First-principles data

RPBE-D3//r2SCAN+rVV10 predicts that SiI₄ adsorbed on the α-cristobalite SiO₂ (101) surface with 2.4 OSiMe3 nm⁻² and 2.4 OH nm⁻² (molecularly adsorbed at 0.61 per nm²) (remark: not checked against measurements; distant slab atoms move, so it may depend on the cell's size; one of several forms of this termination) has an adsorption energy (negative if bound) of -0.50 eV.